Computed values

α-cristobalite SiO2(101) surface with 4.9 single silanol groups per nm², band of the Hf-O stretch of O bonded to C and Hf (mixed with the O-C stretch of CH3 bonded to O; 2 modes per cell) at the reacting site before the step O-Hf(OMe)3* → O-HfH(OMe)2* + H2C=O (earlier: Hf(OMe)4 monomer binds at O-H and loses OMe as MeOH), cell covering 1.6 square nanometres / r²SCAN+rVV10 (remark: such values missed their lab check in r2SCAN+rVV10; less sure, as it couples to atoms that were held) / harmonic wavenumber of the band's lowest mode: 482 cm-1 / harmonic wavenumber of the band's highest mode: 503 cm-1 / harmonic wavenumber (as seen by a field normal to the surface): 496 cm-1 / harmonic wavenumber (as seen by a field parallel to the surface): 485 cm-1